crystal	system	method	remark	phonon frequency f_50 at 50% of the accumulated κ_ph [THz]	phonon MFP Λ at κ_cum/κ_L = 50% [nm]
AlN (aluminum nitride)	substitutional carbon on the nitrogen site, charge state +5, off-site C (interstitial–vacancy-like), free-carrier scattering neglected, defect concentration 1×10²⁰ cm⁻³, 300 K, RTA	HSE06 (partly with r²SCAN force constants) + T-matrix and Boltzmann transport	the same calculation in r2SCAN missed its lab check on dopants that give free carriers; the defect's scattering is probably a little low; the force constants are rough	2.4	650
beta-gallium oxide	substitutional silicon on the oxygen site, 3-coordinated O site (two tetrahedral Ga neighbors), q = 0, off-centre Si, 1e20 cm^-3, T = 300 K, relaxation-time approximation	HSE06 (partly with r²SCAN force constants) + T-matrix and Boltzmann transport	the same calculation in r2SCAN missed its lab check	2.0	84